{"formula": "diamond cubic silicon", "case": "arsenic-platinum pair (As_Si–Pt_Si), charge 0, spin 1/2, about Cs symmetry, nucleus: Si with 4 Si at 2.35 to 2.36 Å, 5.95 Å from the atom with the most spin, mean of 2 alike", "xc": "PBEsol on HSE06 geometries", "net spin within the atom's Voronoi cell [electrons]": 0.032}
{"formula": "sapphire (alumina)", "case": "aluminum monovacancy (V_Al), spin state with total moment 3 μB for defect charge 0 and 2 μB for defect charge -1", "xc": "HSE06", "remark": "the spin is unsure; such values missed their lab check", "energy released on relaxing charge state 0 from the equilibrium geometry of charge state -1 to its own [eV]": 1.12, "Huang–Rhys factor for lattice relaxation after the charge-state change -1 → 0, evaluated in charge state 0": 16, "effective phonon energy at charge 0, 0/-1 configuration coordinate [meV]": 60, "energy released on relaxing charge state -1 from the equilibrium geometry of charge state 0 to its own [eV]": 1.05, "Huang–Rhys factor for lattice relaxation after the charge-state change 0 → -1, evaluated in charge state -1": 14, "effective phonon energy at charge -1, 0/-1 configuration coordinate [meV]": 61}